According to r2SCAN+rVV10, a ferroelectric Pca2_1 Hf0.5Zr0.5O2(001) film sandwiched between Mo(110) electrodes under short-circuit conditions (8 cation monolayers of ordered alloy strained +2% biaxially, misfit taken up by straining the bcc Mo, atomically abrupt interfaces, no domain walls, polarization referred to the cubic fluorite structure) (remark: not checked against measurements) has an out-of-plane polarization change ΔPz from cubic fluorite to the film-center structure at zero field of 48.4 μC/cm², an electric flux density at the center of the film of 48.1 μC/cm², an out-of-plane lattice strain in the center of the film relative to bulk under the same in-plane strain of -0.2 % and an average out-of-plane polar cation–anion displacement in the bulk of 0.27 Å. According to PBE0-D3(BJ)//ωB97X-D3(BJ), gaseous NC4H8 (name: the neutral radical of the pyrrolidino ligand) (remark: this method's mean absolute error is over its lab check's limit) has an EA (adiabatic) of 0.42 eV. According to HSE06 ΔSCF on r2SCAN+rVV10 geometries, a Cl atom (bonded to Hf of the surface) of reacted MoO2Cl2 (split into ClMoO2 (on Hf and O) and Cl (on Hf)) on bare monoclinic-phase HfO2 (001) substrate (surface coverage 0.95 nm⁻²) (remark: not checked against measurements; the surface is metastable, as it has a lower form; other products may be lower) has a Cl 2p3/2 XPS chemical shift referenced to the Cl atom bonded to Mo in the free MoO2Cl2 molecule of -3.06 eV. According to transition-state theory on HSE06-D3(BJ)//r2SCAN+rVV10, NH3 adsorbed on a full inhibitor layer of bis(dimethylamino)dimethylsilane (bound by SiMe2(NMe2)2 + H* → SiC4H12N* + C2H7N; 0.7 per nm²) on model SiOCH: methylated a-SiO2, 2.8 Si-CH3 nm⁻², 1.4 OH nm⁻² (lateral cell area 1.45 nm², under 10 Pa of gas) (remark: r2SCAN+rVV10 missed its lab check on layers' densities and losses; one patch of a glass that a learned potential made; the slab may have a lower form) has a log10 θ_mol,eq (fractional, non-reactive) at 250 °C of -6.9. According to ωB97M-V/C-PCM//B3LYP-D4, the aqueous cleavage of the Si-N bond of Si(OH)2F-NHSiH3 (a cluster model of silicon nitride) by HF with H3O⁺ (3 further explicit waters, etchant at 1 mol/L, its parts already together, associative path) (remark: this method missed its lab check) has a free energy of the pre-reaction complex with respect to the isolated reactants at 25 °C of 30.8 kJ/mol, a G(TS1) − G(separated reactants) for Si–F bond formation with H transfer at 25 °C of 35.8 kJ/mol, a relative Gibbs energy of the intermediate adduct (25 °C, separated reactants taken as zero) of -24.1 kJ/mol, a Gibbs energy at 25 °C of the second transition state, where the silicon–nitrogen bond breaks, referenced to infinitely separated reactants of -3.8 kJ/mol and a G_rel of the product complex (25 °C, reference: infinitely separated reactants) of -75.1 kJ/mol. At the HSE06 ΔSCF on r2SCAN+rVV10 geometries level, a surface Zn atom (bonded to 4 O, and to O of the adsorbate; 2.5 Å below the adsorbate-free surface's top heavy atom) beside reacted CO (turned into CHO2 (with OH from the slab, on In and Zn)) on a-InGaZnO4 with OH coverage of 6.9 nm⁻² (surface coverage 0.86 nm⁻²) (remark: its lab check passed, but had no case like this; one small patch, and a learned potential made the glass; the surface is metastable, as it has a lower form; its calibration, in a metal, may not carry over; other products may be lower) shows a Zn 2p3/2 core ionization energy (relative to the vacuum level of the surface with no adsorbate, calibrated using one experimental peak) of 1026.05 eV. At the r2SCAN on r2SCAN+rVV10 geometries level, the reaction Si-N + H2S → Si-SH + H-N of one molecule with one Si-N bond in amorphous SiN:H containing 20 at.% hydrogen (modeled as Si44N62H26) (one representative bond, length 1.77 Å, reacting Si center with 1 H and 3 N neighbors, departing N with 3 Si at 106° and 126° relative to the bond) (remark: the same calculation in r2SCAN+rVV10 missed its lab check on reaction energies; the glass is a bond-switching model; other bonds change too) shows a reaction energy relative to the gas-phase molecule and the pristine glass (negative = exothermic) of 2.42 eV. At the HSE06 on r2SCAN+rVV10 geometries level, a vacuum-separated ZrO2 (010) slab containing 6 cation layers and constructed from the monoclinic structure (space group P21/c) (O → NH substitution, 1 per 27 Å² on each side) (remark: not checked against measurements; sensitive to the arrangement of H; the k-mesh can miss a band edge) shows an electron affinity E_vac − EC (bulk EC, avg. of both faces) of 2.50 eV. At the a collision-limit estimate on CCSD(T)//PBE0-D3(BJ) level, the gas-phase reaction WCl5(NCMe) → WCl5 + MeCN (NCMe: acetonitrile) (remark: not checked against measurements; spin-orbit coupling is treated only roughly) shows an upper limit of log10 k∞ (k∞ in s⁻¹) at 200 °C of 8.6, an upper limit of log10 k∞ (k∞ in s⁻¹) at 300 °C of 10.0 and an upper limit of log10 k∞ (k∞ in s⁻¹) at 400 °C of 11.0. At the transition-state theory on HSE06-D3(BJ)//r2SCAN+rVV10 with a CCSD(T) cluster correction level, the reaction GeH3* + H* → GeH2* + H2(g) (elimination from an adsorbed fragment; the group's H leaves with the other site's H, and its Ge atom bonds to that site) at the two atoms of one dimer (Si-GeH3 and Si-H) on otherwise H-covered Si(001) with a (2×1) reconstruction (slab model with a 2.36 nm² lateral cell) (remark: not checked against measurements; a lower path may exist; the saddle may be that of another motion) shows a lg(k/s⁻¹) at 400 °C of -6.8, a lg(k/s⁻¹) at 600 °C of -1.8, a lg(k/s⁻¹) at 800 °C of 1.4 and a lg(k/s⁻¹) at 1000 °C of 3.6. At the HSE level, a substitutional Mn impurity at the In site (MnIn) in bixbyite In2O3 (Ia-3) (defect charge 0, spin quantum number 2, In lattice site coordinated to 6 O, ⟨d⟩ = 2.19 Å, point symmetry approx. C2) shows a total net spin on indium atoms of 0.03 electrons, a total net spin on manganese atoms of 3.88 electrons and a total net spin on oxygen atoms of 0.09 electrons. At the ωB97M-V//ωB97X-D3(BJ) level, the gas-phase dissociative electron attachment e⁻ + P(NCO)3 → P(NCO)2⁻ + NCO (remark: not checked against measurements) shows a thermochemical reaction threshold ΔE(0 K) of 1.94 eV. According to rev-vdW-DF2, the reaction C6H6* → cyclo[CCHCHCHCHCH]* + H* on W(110) has a transition-state C–H bond length for the bond being broken of 1.68 Å, an imaginary frequency of the transition state (magnitude, rigid slab) of 1077 cm-1, a net QTAIM charge on the adsorbate in the transition state of -1.19 e and a change in forward activation energy on including zero-point energy of -0.17 eV. At the harmonic transition-state theory on rev-vdW-DF2 level, bond cleavage in adsorbed SiCl2I2 yielding SiClI2* + Cl* on the Mo/Si termination of tetragonal MoSi2(110) (remark: this method missed its lab check on barriers) shows a 200 °C forward rate constant, log10(k/s⁻¹) of 9.6, a 300 °C forward rate constant, log10(k/s⁻¹) of 10.1, a 400 °C forward rate constant, log10(k/s⁻¹) of 10.5, a log10 of the site-normalized backward rate constant in s⁻¹ at unit coverages, 300 °C of 3.0 and a log10 of the reactive uptake coefficient per gas-surface collision at T = 300 °C of 0.0. According to r2SCAN+rVV10//rev-vdW-DF2, an adlayer of C2H4 on Ir(211) (1.09 nm² cell) (remark: lies above a mixture of thinner and denser layers in rev-vdW-DF2) has an adsorption energy per adsorbate averaged over the adlayer, 4.6 per square nanometre, negative if bound of -1.86 eV. At the harmonic transition-state theory on optB88-vdW//rev-vdW-DF2 level, the reaction AlCl* + H* → Al* + HCl* on Al-terminated RuAl(100) (remark: the same calculation in rev-vdW-DF2 missed its lab check on barriers; the path may rise further; only an estimate, as no saddle converged) shows a log10 of the forward rate constant in s⁻¹ at 200 °C, per site at unit coverages of -6.0, a log10 of the forward rate constant in s⁻¹ at 300 °C, per site at unit coverages of -2.4 and a log10 of the forward rate constant in s⁻¹ at 400 °C, per site at unit coverages of 0.1. At the r²SCAN level, an O atom (bonded to 4 In at 2.12 to 2.35 Å) in a-In-Ga-O (cation ratio In:Ga = 3:1) (pristine structure from quench run 1) (remark: such values missed their lab check; a learned potential made the glass; the sign means little, as η is near 1) shows an oxygen-17 quadrupolar coupling C_Q of -1.87 MHz and an asymmetry parameter η of the electric field gradient tensor of 1. At the rev-vdW-DF2 level, *Mo(NH2)(OH) → *Mo(H2O)(NH) on β-Mo2N(001) (Mo/N termination) shows a transition-state N–H bond length for the bond being broken of 1.43 Å, a TS H···O distance (bond formation) of 1.16 Å, an imaginary frequency of the transition state (magnitude, rigid slab) of 1005 cm-1, a net QTAIM charge on the adsorbate in the transition state of -0.24 e and a change in forward activation energy on including zero-point energy of -0.15 eV. According to r²SCAN, the intrinsic stacking fault (ISF) on (111) in cubic InP (F-43m) (biaxially stretched by 2% in the plane, recurring with a period of 47 Å) (remark: not checked against measurements; a shift away from the gap comes only from the repetition) has a calculated band gap reduction of -0.021 eV, a VBM shift relative to the perfect crystal of -0.007 eV and a conduction band minimum relative to that of the pristine bulk of 0.014 eV. At the r²SCAN level, an extra Mo atom in hydrogenated amorphous silicon nitride (SiN:H) with 20% H (charge +2, mean over cells' lowest sites) (remark: this method missed its lab check; the glass is a bond-switching model) shows a shortest interatomic distance from Mo of 1.80 Å. At the HSE06 (relaxed in HSE06) level, O interstitial in amorphous In-Ga-Zn-O (In:Ga:Zn = 4:1:1) (site that forms a peroxide in charge state 0, with O–In bond lengths of 2.15 and 2.37 Å for one O and 2.15, 2.28 and 2.38 Å for the other) (remark: a learned potential made the glass; not checked against measurements, and a related check on crystals missed; one site in one model) shows a (−1/0) level's depth below the conduction band minimum of -0.03 eV, a (−2/−1) level's depth below the conduction band minimum of 0.95 eV, a (−2/0) level relative to the valence band maximum of 1.80 eV, a (−1/0) level relative to the valence band maximum of 2.29 eV and a (−2/−1) level relative to the valence band maximum of 1.32 eV. According to r²SCAN, a substitutional Cl impurity at the C site paired with interstitial O (Cl_C–O_i) in 4H-SiC (4H polytype, +1 charge state, C site with 4 Si neighbors at 1.89 Å) (remark: such values missed their lab check; the frozen core may make Si's shifts 10 to 20% too large) has an initial-state Si 2p core-level binding-energy shift relative to the perfect crystal, averaged over 2 atoms 1.9 Å from the defect center of 0.74 eV, a Si 2p binding energy shift relative to defect-free bulk in the initial-state approximation (single atom 2.6 Å from the defect centre) of 1.17 eV, a Si 2p binding energy shift relative to defect-free bulk in the initial-state approximation (single atom 2.7 Å from the defect centre) of 1.32 eV, a Si 2p binding energy shift relative to defect-free bulk in the initial-state approximation (single atom 2.9 Å from the defect centre) of 0.66 eV and a Si 2p binding energy shift relative to defect-free bulk in the initial-state approximation (single atom 3.3 Å from the defect centre) of 0.33 eV. According to r2SCAN+rVV10, wurtzite Al0.75Sc0.25N with Y on 8.33% of the cation sites ((0001) film at -2% biaxial strain, one quasi-random Al32Sc12Y4N48 cell) (remark: the same calculation in HSE06 missed its lab check) has a calculated band gap Eg (counting any defect levels) of 3.72 eV. According to r2SCAN+rVV10, a shorted MIM capacitor with a wurtzite AlN(0001) dielectric and Ir(110) electrodes (monodomain ferroelectric 8 cation layers thick, fcc Ir constrained to its in-plane lattice, abrupt interfaces) (remark: not checked against measurements) has a zero-field surface-normal polarization of the local structure at mid-thickness (layered hexagonal P6₃/mmc phase taken as P = 0) of 133.6 μC/cm², an electric flux density at the center of the film of 132.3 μC/cm², an out-of-plane lattice strain in the center of the film relative to bulk under the same in-plane strain of -0.1 % and an average out-of-plane polar cation–anion displacement in the bulk of 0.59 Å. According to DFT-LDA, a 4-layer stack of H-MoTe2 in AbA BcB CaC AbA stacking (stacking notation starts at the bottom, capitals mark anions) (remark: not checked against measurements; the LDA lacks long-range dispersion) has an interlayer binding energy per interface of 13.64 meV Å⁻². According to r2SCAN+rVV10, the HfF4 adsorption complex on clean Cu(111) (molecular adsorption, coverage 1.14 nm⁻²) has a shortest Hf-Cu bond length between adsorbate and surface of 2.94 Å, a shortest F-Cu bond length between adsorbate and surface of 2.15 Å and a largest-magnitude change in Hf-F bond length on adsorption (signed) of 0.106 Å. According to r2SCAN+rVV10, the reaction P-O + H2O → P-OH + H-O of one molecule with one P-O bond in phosphosilicate glass with one P to eight Si (modelled as Si32P4O74) (at one 1.59 Å bond picked as typical, with the attacked P bonded to 4 O, and the leaving O to 2 P at an angle of 133° to the bond) (remark: barely checked against measurements; the glass is a bond-switching model; probably about 0.2 eV too low, to judge by coupled cluster on molecules; the highest of 2 saddles; the H passes by way of another atom; a higher saddle may lie on the way) has an ETS (vs. free gas + empty glass) of 1.46 eV and a transition-state energy above the molecule's lowest state beside the bond of 2.06 eV. According to HSE06 on r2SCAN+rVV10 geometries, 1L-PtSe2 on polar 1L-Ga2Se3 (α-In2Se3 type) (1×1 PtSe2 on the tetrahedral side of a 1×1 polar layer strained to match, P toward PtSe2) (remark: not checked against measurements) has an E_VBM(PtSe2) − E_VBM(polar layer) of -0.902 eV, an EV − E_vac for PtSe2 (E_vac taken beneath the polar layer) of -7.317 eV and a conduction band minimum of PtSe2 relative to the vacuum level below the polar layer of -5.354 eV. At the LAK on r2SCAN geometries level, a Ga atom (neighbours O at 1.79, 1.86, 1.86 and 1.89 Å; nearest metal Ga at 3.10 Å; 3.91 Å from the defect) at an O vacancy (charge +1; the missing O was bonded to 3 Ga; nearest metals Ga at 1.6 Å, Ga at 1.9 Å, Ga at 2.2 Å, In at 3.2 Å and Ga at 3.7 Å) in a-In-Ga-O (cation ratio In:Ga = 1:2) (remark: not checked against measurements; a learned potential made the glass; the isotropic part lacks core polarization; this form is never the stable one in HSE06) shows an isotropic average Tr(A)/3 of the ⁶⁹Ga hyperfine tensor of 75.1 MHz, a ⁶⁹Ga hyperfine tensor principal component with the smallest absolute value of 71.9 MHz, a principal ⁶⁹Ga HFCC (middle in magnitude) of 72.1 MHz and a largest-magnitude ⁶⁹Ga A-tensor principal component of 81.4 MHz. At the harmonic transition-state theory on rev-vdW-DF2 level, the surface dissociation step H2(ad) → 2 H(ad) on molybdenum(321) (remark: this method missed its lab check on barriers; it probably has a faster way to split) shows a 200 °C forward rate constant, log10(k/s⁻¹) of 13.0, a 300 °C forward rate constant, log10(k/s⁻¹) of 13.1, a 400 °C forward rate constant, log10(k/s⁻¹) of 13.1, a log10 of the site-normalized backward rate constant in s⁻¹ at unit coverages, 300 °C of 3.8 and a log10 of the reactive uptake coefficient per gas-surface collision at T = 300 °C of 0.0. At the HSE level, Re on Ga's site in beta-Ga2O3 (C2/m) (in its lowest form at each charge) (remark: the supercell may bias an open shell's anisotropy; not checked against measurements) shows a lowest principal value of the elastic dipole tensor for q = +2, EF = E_VBM (positive = expansive) of 2.8 eV, a middle of the three eigenvalues of the elastic dipole P, charge state q = +2, Fermi level pinned at the VBM, P > 0 for expansion of 5.2 eV and a largest elastic dipole eigenvalue at charge +2, Fermi energy at the valence-band maximum (positive if the lattice expands) of 8.0 eV. At the harmonic transition-state theory on rev-vdW-DF2 level, CHCHCHC* → CHCHC* + CH* on TiSi(210) (Si-term., b < c < a) (remark: this method missed its lab check on barriers) shows a 200 °C forward rate constant, log10(k/s⁻¹) of -3.8, a 300 °C forward rate constant, log10(k/s⁻¹) of -0.8, a 400 °C forward rate constant, log10(k/s⁻¹) of 1.3 and a log10 of the site-normalized backward rate constant in s⁻¹ at unit coverages, 300 °C of 3.0.